Computed values

* Fe<sub>5</sub>AlV<sub>2</sub> (C222, No. 21): MACE-MPA-0 (machine-learned potential) energy of formation -0.1 eV/atom
* Pb<sub>3</sub>SnLa<sub>4</sub>O<sub>4</sub> (I4mm, No. 107): rev-vdW-DF2 energy of formation -2.3 eV/atom